Relaxed structures from a DFT study of Zn on Al's site near the interface of amorphous Al2O3 on amorphous InGa3Zn2O8

They can include metastable forms and reference structures, such as a clean host or a free molecule. Learned potentials proposed many of the starting structures, and made any amorphous part.

A periodic cell (Al51Ga30In10O158Zn21, net moment 1 μB), relaxed in HSE06:
270
Lattice="11 0 0 0 11 0 0 0 25.3497" pbc="T T T"
O 7.847 9.354 0.233
Ga 8.348 3.988 0.267
O 0.273 9.923 0.282
In 2.517 3.881 0.406
Zn 7.427 0.27 0.603
Zn 3.59 0.695 0.686
O 5.586 7.184 0.685
Ga 9.581 9.106 0.941
Ga 5.532 5.236 0.951
Ga 3.41 7.307 0.998
O 8.956 5.538 1.115
O 5.805 3.192 1.193
O 3.688 5.446 1.177
In 0.003 6.204 1.246
O 1.512 7.769 1.214
O 8.975 2.888 1.606
O 3.01 2.308 1.701
Zn 10.93 2.896 1.656
O 0.362 0.998 1.781
O 3.28 10.15 1.774
Zn 1.436 9.719 1.901
O 6.276 0.357 2.184
O 8.984 10.536 2.153
O 9.883 7.803 2.337
O 0.674 4.503 2.401
Ga 6.052 2.102 2.609
O 6.006 5.521 2.783
Zn 8.315 6.424 2.765
O 3.938 7.825 2.754
Ga 10.283 0.387 3.145
O 7.246 8.009 3.087
Zn 8.701 3.666 3.305
Ga 5.617 7.294 3.316
In 7.293 10.018 3.449
Ga 2.83 2.024 3.473
Ga 3.86 9.904 3.473
O 0.374 9.851 3.617
O 7.279 2.443 3.948
O 4.663 2.553 3.863
Zn 4.766 4.584 3.881
O 0.957 6.753 3.936
Ga 10.713 8.095 3.971
Ga 1.257 4.842 4.102
O 2.884 0.375 4.183
O 10 1.84 4.296
O 8.701 5.251 4.305
Zn 2.816 7.152 4.29
O 5.433 9.774 4.399
O 1.767 2.97 4.594
O 3.111 5.223 4.677
O 2.969 8.927 5.025
O 8.607 10.678 4.959
O 5.155 7.228 5.148
Zn 1.604 10.338 5.127
Ga 8.306 1.521 5.22
Ga 5.49 2.472 5.559
O 5.91 4.276 5.614
O 10.032 8.033 5.65
O 0.531 4.706 5.848
Zn 10.711 2.913 5.866
Ga 4.625 8.854 5.963
O 6.653 1.186 6.15
In 7.808 4.993 6.199
Zn 4.808 5.86 6.401
O 8.758 2.873 6.497
In 2.448 3.863 6.523
Zn 10.747 6.345 6.593
O 4.062 2.453 6.746
In 9.109 9.579 6.702
O 0.591 10.303 6.718
O 4.546 10.441 6.997
O 7.096 9.177 7.25
Ga 6.314 10.823 7.379
O 0.963 2.475 7.456
O 9.174 5.75 7.471
O 1.299 7.075 7.53
O 3.633 5.094 7.737
O 6.306 6.014 7.656
Zn 1.518 0.614 7.767
O 4.223 8.046 7.776
Ga 0.851 8.774 7.81
O 8.858 0.271 8.074
Ga 4.451 1.918 8.451
In 8.033 2.216 8.463
O 10.105 8.905 8.513
O 6.125 1.153 8.717
Zn 2.885 6.711 8.689
Ga 3.87 9.777 8.665
In 6.176 7.819 8.779
O 3.154 0.738 8.893
Ga 5.44 4.832 8.935
O 2.051 9.518 8.937
O 7.115 3.984 9.065
Ga 0.364 2.736 9.221
Zn 8.776 5.12 9.227
O 9.639 3.209 9.519
O 5.47 9.68 9.65
O 0.257 0.871 9.712
O 4.489 3.297 9.656
O 1.612 3.949 9.838
Ga 9.605 10.915 9.768
Ga 9.491 7.911 9.931
O 4.863 6.295 9.965
O 7.776 7.312 9.986
Zn 1.933 0.053 10.371
O 10.068 6.237 10.356
Zn 6.302 0.224 10.567
O 8.228 0.979 10.568
O 2.136 6.916 10.647
Ga 3.083 3.345 10.828
O 9.784 9.468 11.012
In 0.748 5.417 11.152
O 2.974 9.81 11.367
O 2.45 1.76 11.548
In 9.137 2.567 11.652
Zn 7.831 6.294 11.742
Ga 4.428 6.362 11.759
Ga 2.207 8.283 11.914
O 10.969 3.537 11.97
O 3.555 4.663 12.044
O 5.336 1.004 12.075
O 8.214 4.436 12.149
O 6.073 6.889 12.421
Zn 3.695 0.146 12.55
Ga 1.1 1.541 12.841
O 10.315 1.099 12.853
Ga 9.855 9.076 12.854
O 3.505 7.464 12.991
O 8.504 7.812 12.988
O 0.637 8.312 13
O 0.633 5.632 13.274
Ga 6.199 1.838 13.42
O 1.995 0.074 13.548
Ga 6.742 8.223 13.543
O 8.041 2.098 13.621
O 6.002 3.647 13.68
Al 0.063 4.043 13.675
Zn 4.135 4.134 13.769
Al 7.829 4.061 13.829
O 6.577 10.014 13.793
O 1.299 2.861 14.075
Al 0.725 7.039 14.269
O 9.73 10.008 14.436
Ga 9.46 0.929 14.587
O 9.562 4.02 14.594
O 7.516 5.574 14.798
Al 3.763 7.491 14.83
O 4.228 5.698 15.021
O 5.532 1.336 15.125
O 5.803 7.594 15.103
O 3.41 9.291 15.105
Al 2.053 10.47 15.177
O 2.113 6.778 15.263
O 10.359 7.269 15.32
Al 6.501 10.821 15.327
O 3.321 3.422 15.501
Al 5.898 5.776 15.624
Al 8.795 6.486 15.701
Al 1.495 2.518 15.844
O 8.092 0.368 15.905
O 10.576 1.893 15.898
Al 2.589 5.124 15.881
Al 9.991 8.981 15.936
O 2.337 0.967 16.048
O 0.713 9.647 16.046
O 0.892 4.279 16.126
O 8.312 8.197 16.101
Al 4.819 2.677 16.166
Al 9.885 3.548 16.37
O 5.853 4.106 16.468
O 5.793 9.779 16.531
Al 4.125 9.348 16.75
Al 6.64 8.188 16.751
O 8.172 2.867 16.932
O 9.061 5.18 16.914
O 4.118 7.636 17.011
O 6.753 6.343 17.174
Al 7.367 4.401 17.341
Al 8.05 1.205 17.473
O 2.726 5.313 17.619
O 2.957 10.202 17.624
O 4.403 1.942 17.671
O 1.629 2.531 17.795
Al 1.214 9.615 17.775
Al 2.773 1.029 17.924
O 10.277 9.092 18.125
O 10.389 3.466 18.214
Al 1.276 4.348 18.208
Al 2.967 6.978 18.163
O 1.504 7.956 18.24
O 6.631 0.603 18.323
O 9.46 0.807 18.459
Al 0.018 1.789 18.513
O 0.211 5.749 18.544
O 6.934 8.492 18.48
O 0.978 0.19 18.58
Al 9.558 5.072 18.784
Al 7.318 6.788 18.953
Al 10.863 7.447 18.956
O 7.617 4.762 19.054
O 9.087 6.836 19.124
Al 5.243 1.551 19.22
Al 9.552 10.256 19.35
Al 6.454 10.029 19.395
O 4.784 9.322 19.618
O 3.461 0.954 19.667
O 3.539 6.802 19.799
O 1.955 4.258 20.004
O 6.027 6.377 20.089
O 0.541 1.878 20.224
O 6.097 2.852 20.174
O 8.05 10.103 20.212
Al 1.079 0.143 20.469
O 5.742 0.412 20.582
Al 6.229 4.638 20.553
O 9.759 4.884 20.624
Al 4.993 7.812 20.632
O 2.205 9.75 20.59
O 0.298 7.516 20.678
Al 3.893 10.492 20.659
Al 3.015 5.47 20.799
O 10.533 10.318 20.777
Al 1.349 3.059 21.161
O 4.437 4.563 21.367
Al 1.839 8.192 21.547
O 6.371 8.561 21.526
Al 6.688 1.683 21.57
Al 0.134 5.93 21.57
O 1.883 6.212 21.942
O 3.679 8.205 21.894
Al 7.664 9.617 21.888
O 8.371 2.361 21.954
O 7.296 4.883 22.036
O 0.151 4.01 22.071
Al 8.978 4.207 22.186
O 1.083 0.421 22.257
O 2.655 2.553 22.299
O 3.962 10.988 22.468
Al 10.698 10.229 22.61
O 7.043 0.111 22.737
Al 4.198 3.39 22.669
O 9.162 9.119 22.743
O 5.685 2.453 22.842
O 9.833 6.059 22.781
Al 2.531 0.869 23.04
O 0.89 8.844 23.037
Al 6.65 5.78 23.433
O 5.071 6.378 23.383
Al 4.275 7.892 23.495
Al 5.418 10.811 23.503
Al 8.789 1.791 23.604
Al 9.303 7.527 23.563
O 10.086 0.598 23.916
O 9.226 3.614 23.943
Zn 0.149 4.129 24.039
O 7.637 7.137 24.017
O 5.447 9.139 24.11
O 4.115 3.473 24.427
O 2.95 8.014 24.645
O 2.169 0.543 24.691
Al 5.764 2.575 24.76
O 6.7 4.622 24.835
Al 1.123 8.406 24.793
O 5.179 0.84 24.917
O 7.551 1.898 24.866
O 10.332 7.737 24.99
O 1.148 5.336 25.066
Al 6.631 8.2 25.053
O 0.683 2.633 25.168
Al 0.483 0.794 25.262

A periodic cell (Al103Ga60In20O316Zn41, charge +1), relaxed in HSE06:
540
Lattice="11 11 0 -11 11 0 0 0 25.3497" pbc="T T T"
Ga -2.65 4.007 0.213
O 7.848 9.343 0.224
O -3.171 9.37 0.213
In 2.473 3.872 0.332
O 0.278 9.963 0.322
Ga -2.678 14.962 0.287
O 0.272 20.913 0.262
In 2.502 14.917 0.443
Zn -3.717 11.26 0.542
O -5.412 7.195 0.628
O 5.602 7.13 0.702
Zn -7.433 11.704 0.662
Zn 3.564 11.703 0.724
Zn 7.529 11.288 0.761
Ga 5.517 16.25 0.939
Ga -1.421 20.093 0.915
Ga 3.375 7.277 1.018
Ga -1.444 9.138 0.957
Ga -5.495 16.207 0.962
Ga 3.444 18.36 0.969
O -2.05 5.55 1.094
O -2.051 16.527 1.117
O 3.668 16.488 1.116
O 3.653 5.42 1.156
O 1.498 7.789 1.245
O -5.215 14.188 1.192
O 5.775 14.178 1.187
O 1.517 18.743 1.165
In -0.008 6.229 1.288
In -0.013 17.222 1.252
O -2.066 2.889 1.548
Zn -0.103 2.91 1.573
O -2.023 13.899 1.635
O 0.304 1.016 1.706
O -7.722 10.128 1.724
O -8.042 13.317 1.661
O 2.967 13.326 1.703
Zn -0.087 13.92 1.718
O 3.272 10.146 1.78
O 0.341 12.044 1.791
Zn -9.571 9.726 1.874
Zn 1.43 9.727 1.945
O 8.96 10.544 2.141
O -2.029 10.544 2.161
O -4.758 11.355 2.189
O 6.256 11.355 2.226
O -1.141 7.821 2.339
O 0.771 15.517 2.337
O -1.132 18.814 2.326
O 0.619 4.49 2.391
Ga -4.972 13.1 2.614
Ga 6.039 13.111 2.621
O -7.058 7.834 2.737
O 3.923 7.809 2.749
O -5.027 5.539 2.764
Zn -2.702 6.428 2.751
O -5.017 16.497 2.793
Zn -2.701 17.416 2.769
O -3.765 8.017 3.074
O 7.228 8.002 3.08
Ga 10.275 11.409 3.115
Ga -0.742 11.402 3.157
Zn -2.285 3.662 3.269
Ga -5.389 7.31 3.34
Ga 5.6 7.274 3.31
Zn -2.335 14.66 3.339
Ga -7.147 9.903 3.438
In -3.715 10.026 3.448
Ga -8.194 13.038 3.442
Ga 3.852 9.9 3.48
In 7.275 10 3.493
Ga 2.822 13.039 3.484
O 0.357 9.869 3.625
O 0.362 20.869 3.58
O 0.933 6.745 3.891
O 7.281 13.466 3.93
O -6.365 13.551 3.853
O 4.65 13.568 3.863
Zn -6.259 15.58 3.902
Zn 4.772 15.602 3.905
O 0.939 17.76 3.877
Ga -0.301 8.102 3.968
O -3.748 13.433 3.952
Ga -0.298 19.113 3.961
Ga 1.226 4.827 4.088
O -8.144 11.37 4.115
Ga 1.264 15.852 4.085
O 2.88 11.383 4.174
O -1.02 1.858 4.263
O -2.318 5.246 4.278
Zn 2.789 7.144 4.295
O -1.024 12.869 4.294
O -2.322 16.256 4.316
Zn 2.797 18.162 4.269
O -5.583 9.759 4.379
O 5.416 9.756 4.41
O 1.743 2.962 4.577
O 1.75 13.985 4.587
O 3.076 5.216 4.67
O 3.098 16.241 4.66
O -8.047 8.933 4.999
O 2.949 8.927 5.011
O -2.388 10.686 4.951
O 8.611 10.686 4.954
O 5.124 7.214 5.138
Zn -9.404 10.353 5.108
Zn 1.601 10.356 5.129
O -5.861 7.226 5.156
Ga -2.714 12.521 5.233
Ga 8.287 12.529 5.204
O -0.992 8.028 5.631
Ga -5.533 13.459 5.556
Ga 5.463 13.476 5.569
O -5.109 15.263 5.62
O 5.894 15.28 5.615
O -0.973 19.047 5.638
O 0.506 4.701 5.834
O 0.512 15.729 5.818
Zn -0.307 2.907 5.864
Zn -0.323 13.945 5.878
Ga 4.601 8.839 5.967
Ga -6.399 8.861 5.957
O -4.374 12.164 6.13
O 6.625 12.174 6.112
In -3.199 4.989 6.178
In -3.216 15.997 6.222
Zn 4.794 5.856 6.404
Zn 4.79 16.875 6.429
O -2.262 2.867 6.489
In 2.427 3.865 6.515
O -2.265 13.87 6.508
In 2.423 14.884 6.526
Zn -0.267 6.35 6.583
Zn -0.265 17.359 6.593
In -1.906 9.576 6.696
In 9.108 9.592 6.709
O 0.584 10.316 6.711
O -6.967 13.444 6.735
O 4.034 13.464 6.744
O 0.591 21.308 6.702
O -6.476 10.444 6.987
O 4.522 10.437 6.984
O -3.92 9.178 7.235
O 7.09 9.189 7.232
O 0.948 2.472 7.446
O 1.324 7.08 7.448
Ga -4.706 10.819 7.386
Ga 6.287 10.824 7.366
O -1.839 5.739 7.456
O 0.945 13.504 7.453
O -1.824 16.743 7.471
O 1.296 18.081 7.516
O -4.699 17.023 7.642
O 3.621 5.088 7.732
O -4.703 6 7.667
O 3.6 16.105 7.742
O -6.791 8.047 7.772
O 4.22 8.044 7.771
Ga 0.857 8.768 7.777
Zn -9.488 11.611 7.771
Zn 1.49 11.634 7.76
Ga 0.848 19.779 7.801
O -2.145 11.267 8.084
O 8.865 11.278 8.079
O -0.896 8.827 8.433
Ga -6.562 12.926 8.442
Ga 4.431 12.928 8.449
In -2.967 13.225 8.492
In 8.028 13.215 8.467
O -0.894 19.904 8.508
Zn 2.871 6.711 8.661
Ga -7.142 9.781 8.662
Ga 3.856 9.779 8.659
O -4.882 12.168 8.704
O 6.112 12.166 8.695
Zn 2.857 17.709 8.716
In -4.84 7.822 8.772
In 6.181 7.829 8.773
O -8.959 9.527 8.931
O 2.038 9.504 8.93
O -7.852 11.743 8.898
O 3.136 11.738 8.869
Ga -5.556 15.837 8.933
O -3.878 15.005 9.047
Ga 5.445 15.834 8.962
O -3.887 3.979 9.098
Ga 0.362 2.729 9.22
Zn -2.232 5.107 9.214
Ga 0.369 13.761 9.226
Zn -2.217 16.143 9.239
O -1.363 3.206 9.51
O -1.352 14.233 9.538
O -5.528 9.701 9.625
O 5.47 9.697 9.624
O -6.507 14.301 9.649
O 0.262 0.871 9.712
O 0.257 11.89 9.7
O 4.476 14.303 9.655
O 1.619 3.937 9.826
Ga 9.607 10.925 9.775
Ga -1.411 10.97 9.786
Ga -1.528 7.897 9.864
O 1.604 14.963 9.867
Ga -1.498 18.927 9.944
O -6.142 6.304 9.975
O 4.883 6.302 9.958
O -3.244 7.315 9.978
O -3.215 18.326 9.973
O -0.953 6.231 10.339
Zn -9.065 11.054 10.381
Zn 1.93 11.055 10.351
O -0.931 17.251 10.377
O 2.109 6.917 10.581
Zn -4.705 11.247 10.559
Zn 6.288 11.236 10.561
O -2.781 12.031 10.567
O 8.219 11.986 10.567
O 2.128 17.912 10.676
Ga 3.09 3.342 10.828
Ga 3.077 14.35 10.843
O -1.222 9.469 10.931
O -1.196 20.485 11.017
In 0.739 5.411 11.105
In 0.728 16.415 11.218
O 2.998 9.819 11.334
O -8.022 9.801 11.364
O 2.457 12.741 11.526
O -8.543 12.762 11.559
In -1.873 2.568 11.655
Zn -3.17 6.293 11.732
In -1.83 13.62 11.673
Zn -3.144 17.316 11.744
Ga 4.473 6.351 11.752
Ga 2.221 8.284 11.837
Ga 4.425 17.374 11.772
O -0.041 3.526 11.943
Ga 2.206 19.282 11.941
O 3.585 4.662 12.033
O -5.657 12.002 12.081
O 5.336 12.023 12.076
O -0.016 14.578 12.066
O -2.814 15.45 12.137
O 3.575 15.664 12.051
O -2.777 4.446 12.18
O -4.925 6.87 12.448
O 6.095 6.909 12.42
Zn 3.681 11.161 12.543
Zn -7.288 11.127 12.552
Ga -1.141 9.066 12.751
O -0.692 12.092 12.797
Ga 1.089 12.52 12.806
O -0.672 1.1 12.866
Ga 1.117 1.526 12.859
O 3.504 7.462 12.936
O 0.642 8.297 12.92
Ga -1.13 20.105 12.87
O -2.497 7.824 12.951
O 3.518 18.476 13.015
O -2.482 18.843 12.972
O 0.64 19.333 13.032
O 0.683 5.6 13.222
O 0.664 16.661 13.322
Ga -4.785 12.831 13.426
Ga 6.214 12.852 13.417
Ga 6.768 8.241 13.549
O 1.966 11.032 13.533
Al 0.06 4.034 13.637
Ga -4.253 8.214 13.551
O -8.983 11.06 13.554
O -2.948 13.091 13.616
O 8.06 13.115 13.631
O -4.986 14.639 13.699
O 6.02 14.657 13.741
O -4.424 10.002 13.808
O 6.584 10.032 13.798
Zn -6.851 15.122 13.759
Al -3.161 15.085 13.827
Al 0.155 15.066 13.833
Zn 4.157 15.168 13.776
Al -3.15 4.07 13.863
O 1.379 13.797 14.033
O 1.292 2.867 14.083
Al 0.765 7.021 14.18
O -1.26 10.025 14.312
Al 0.716 18.068 14.317
O 9.723 10.024 14.461
Ga -1.548 11.96 14.547
O -1.402 4.056 14.619
Ga 9.477 11.939 14.602
O -1.457 15.008 14.588
Al 3.774 7.49 14.757
O -3.484 16.606 14.782
O -3.447 5.562 14.871
Al -7.232 7.5 14.865
O 4.24 5.703 15
O 4.254 16.72 15.048
O 5.771 7.612 15.079
O -7.537 9.3 15.129
O 3.357 9.263 15.107
O -5.446 12.328 15.133
O 5.554 12.361 15.118
O 2.127 6.78 15.215
O -0.622 7.253 15.201
O -5.116 7.596 15.16
Al -8.912 10.458 15.187
Al 2.003 10.454 15.175
Al -4.488 10.81 15.341
Al 6.506 10.841 15.329
O 2.12 17.808 15.293
O -0.659 18.283 15.366
O 3.335 3.427 15.497
O 3.344 14.442 15.495
Al -5.093 16.775 15.618
Al -5.077 5.803 15.682
Al -2.139 6.463 15.731
Al -0.996 8.969 15.714
Al 1.509 2.509 15.847
Al 1.511 13.516 15.804
Al -2.231 17.501 15.75
O -0.414 1.904 15.918
Al 2.608 5.137 15.857
O -2.876 11.335 15.9
O 8.092 11.397 15.918
O -0.422 12.901 15.861
O 0.864 15.294 15.876
Al 2.567 16.127 15.859
O 2.312 11.947 16.042
O -8.63 11.967 16.032
Al -1.028 19.994 15.97
O 0.728 20.643 16.034
O -2.585 8.201 16.142
O 0.639 9.652 16.093
Al 4.864 13.731 16.135
O -2.734 19.224 16.083
O 0.913 4.289 16.179
Al -6.159 13.679 16.162
Al -1.06 3.585 16.401
Al -1.14 14.552 16.364
O 5.758 9.816 16.525
O -5.129 15.111 16.471
O 5.883 15.151 16.548
O -5.162 9.762 16.569
Al 6.579 8.197 16.729
Al 4.093 9.351 16.73
Al -4.259 8.209 16.796
Al -6.836 9.335 16.793
O -2.796 2.915 16.95
O -1.96 16.163 16.92
O -1.837 5.227 16.996
O -6.892 7.615 17.012
O -2.825 13.834 16.952
O 4.199 7.661 17.072
O -4.151 6.366 17.242
O -4.245 17.358 17.158
Al -3.561 4.464 17.381
Al -3.609 15.38 17.352
Al -2.925 12.167 17.482
Al 8.07 12.246 17.469
O 2.749 5.348 17.582
O -8.043 10.197 17.616
O 2.932 10.186 17.637
O 4.409 12.943 17.597
O 2.657 16.292 17.605
O -6.562 12.929 17.664
O 1.643 13.581 17.749
O 1.641 2.494 17.773
Al 1.172 9.597 17.84
Al 1.213 20.617 17.761
Al -8.195 12.023 17.91
Al 2.767 12.032 17.884
Al 2.926 17.965 18.136
O -0.754 20.112 18.078
O -0.572 3.459 18.233
Al 1.354 4.323 18.197
Al 3.032 6.975 18.183
O 1.548 7.909 18.237
O -0.579 14.48 18.174
O 1.48 18.961 18.246
O 6.643 11.633 18.332
Al 1.264 15.344 18.314
O -0.578 9.067 18.44
O -4.334 11.571 18.354
Al 0.034 1.774 18.514
O -3.939 8.518 18.528
O 6.908 8.517 18.451
O -1.499 11.797 18.466
O 9.443 11.817 18.493
Al 0.031 12.817 18.495
O 0.204 16.747 18.548
O -10.036 11.174 18.586
O 1.018 11.246 18.599
O 0.306 5.651 18.897
Al -1.442 16.069 18.919
Al -3.674 17.812 18.914
Al -0.172 18.439 18.944
Al -1.379 5.004 18.972
Al -3.55 6.83 19.031
O -3.296 4.751 19.13
Al -0.019 7.421 19.117
Al 5.235 12.587 19.132
O -3.381 15.754 19.068
O -1.927 17.867 19.062
Al -5.72 12.524 19.214
O -1.792 6.783 19.347
Al 6.454 10.037 19.329
Al 9.517 10.236 19.335
Al -1.399 10.29 19.433
Al -4.504 10.012 19.475
O -6.212 9.33 19.554
O 3.526 12.02 19.614
O 4.81 9.34 19.697
O -7.516 11.943 19.652
O 2.253 4.091 19.816
O 3.578 6.758 19.829
O 3.562 17.787 19.755
O -4.932 6.413 20.072
O 6.066 6.397 20.084
O 6.043 13.9 20.12
O 1.948 15.277 20.061
O 0.573 1.873 20.236
O 8.008 10.037 20.227
O 0.552 12.968 20.222
O -4.829 13.814 20.153
O -2.9 10.199 20.279
Al -9.944 11.124 20.469
Al 1.083 11.271 20.492
Al -4.703 15.626 20.515
Al 6.166 15.688 20.515
Al -6.004 7.831 20.571
O -8.805 9.74 20.582
O 2.283 9.951 20.601
Al -7.112 10.478 20.64
O -5.259 11.393 20.614
O 5.743 11.444 20.591
Al 3.154 5.329 20.731
Al 4.978 7.782 20.657
Al 3.981 10.615 20.651
O -1.102 15.741 20.651
O 0.267 18.487 20.671
O -1.253 4.158 20.814
O 0.702 7.519 20.805
Al 3.018 16.506 20.802
O -0.496 21.293 20.756
O -0.408 10.379 20.857
Al 1.481 3.1 21.015
Al 1.392 14.066 21.246
O -6.416 15.499 21.33
O -4.599 8.646 21.409
O 4.44 15.599 21.367
O 0.031 4.232 21.474
Al 6.523 12.761 21.481
Al 0.137 16.84 21.531
Al 1.82 19.162 21.518
Al 1.906 8.575 21.61
Al -4.3 12.693 21.562
Al 0.465 6.037 21.738
O 6.285 8.492 21.667
O -7.297 8.219 21.842
O 3.594 8.131 21.942
Al 7.65 9.471 21.881
Al -3.311 9.662 21.918
O 1.895 17.26 21.923
O -3.799 4.815 22.017
O 8.208 13.108 21.992
O -2.622 13.386 21.984
O -3.687 15.886 22.03
O 2.059 5.47 22.085
Al -2.013 15.24 22.103
Al -2.364 3.825 22.2
O 2.783 13.496 22.247
O -9.954 11.37 22.265
O 1.102 11.538 22.29
O -8.363 13.542 22.267
O 0.479 14.982 22.403
O 3.999 10.948 22.494
O -7.061 10.987 22.465
Al -0.31 21.139 22.574
Al -0.302 10.341 22.669
Al -6.809 14.39 22.651
Al 4.206 14.439 22.687
O -1.836 19.996 22.686
O -0.885 6.25 22.762
O -1.811 9.178 22.767
O -3.93 11.144 22.775
O -5.332 13.419 22.843
O -1.128 16.963 22.815
O 7.097 10.946 22.881
O 5.669 13.46 22.852
Al -8.504 11.866 23.01
O 0.891 19.805 23.02
O 0.941 8.998 23.1
Al 2.587 11.886 23.069
O -5.9 6.412 23.338
Al -4.339 5.78 23.433
O 5.047 6.315 23.396
Al -4.361 16.751 23.425
Al 4.254 7.821 23.528
Al -6.718 7.915 23.45
Al -5.59 10.844 23.473
Al 8.401 12.125 23.496
Al -1.635 7.578 23.554
Al 5.401 10.718 23.588
Al -2.226 12.796 23.61
Al -1.685 18.438 23.56
O -1.846 3.821 23.857
O 9.981 11.412 23.859
O -0.92 11.624 23.943
O -3.318 7.137 23.955
O -5.524 9.151 24.042
O -1.662 14.626 23.963
O -3.361 18.093 24.029
Zn -0.028 4.285 24.069
Al 0.107 15.01 24.086
O 5.397 9.07 24.191
O -6.901 14.449 24.411
O 4.092 14.494 24.44
O 2.963 19.035 24.609
O 2.916 7.974 24.66
O -8.859 11.581 24.674
O 2.158 11.598 24.713
Al -5.242 13.596 24.748
O -4.324 4.623 24.829
Al 1.116 8.454 24.848
Al 5.728 13.544 24.786
O -4.305 15.579 24.818
Al 1.126 19.405 24.77
O -5.782 11.826 24.936
O 5.111 11.835 24.909
O 7.522 12.814 24.852
O -3.437 12.959 24.882
O 0.581 2.653 25.042
O -0.665 7.799 25.017
Al -4.353 8.2 24.999
O 0.966 16.211 25.005
O -0.665 18.716 24.981
O 1.109 5.357 25.072
Al 6.643 8.156 25.083
O 0.607 13.663 25.122
Al 0.431 0.798 25.196
Al 0.472 11.81 25.292
